| crystal | symmetry | system | functional | result |
|---|---|---|---|---|
| TaPtSi | Pnma | - | DFT-HSE06 | computed Eg 0.00 eV |
| Ga6PAs5 | Cm | (010) biaxial strain, ε = -2% | GFN1-xTB (tight binding) | volume 23.2 Å3/atom |
| Nb2Rh2InSb | I-42d | - | DFT-r2SCAN | harmonic average of the effective mass of holes over crystal directions 0.295 m_e; isotropic shear modulus μ (Hill approximation) 67.34 GPa; VRH-averaged elastic modulus E 178.1 GPa; second-order elastic constant C11 253.4 GPa; second-order elastic constant C12 123.7 GPa |
| C16H8Te3 | P212121 | - | r2SCAN+rVV10 | computed Eg 2.13 eV |